DFT results

compound  space group  theory  volume [Å³/atom]
CuGaTe2  R3m  DFT (PBE)  29.4